{"compound": "CoFe5Sc2B2", "space_group": "P4/mbm", "method": "DFT-r2SCAN", "density of states at the Fermi level [per eV per atom]": 0.69}
{"compound": "CoNiB", "space_group": "Fdd2", "method": "DFT-r2SCAN", "density of states at the Fermi level [per eV per atom]": 0.60}